When a surface Rh atom (bonded to 9 Rh, and to Zr of the adsorbate; 0.1 Å below the adsorbate-free surface's top heavy atom) beside intact adsorbed ZrCl4 on bare Rh(111) surface (coverage 1.01 per nm²) is calculated with RPBE ΔSCF on r²SCAN+rVV10 geometries (remark: its lab check passed, but had no case like this), the binding energy E$_{b}$ of the rhodium 3d5/2 level with respect to the Fermi energy after calibration to one experimental line is 307.09 eV and the Rh 3d5/2 binding energy shift relative to the substrate peak is -0.13 eV.